fourfold-coordinated vacancy adjacent to Y in HfO2 at Δμ(O) = −3 eV was studied in r2SCAN (Freysoldt), where its adiabatic detrapping energy of the first captured electron equals 2.03 eV, its lattice relaxation energy for the first electron equals 1.05 eV and its effective U equals 0.662 eV.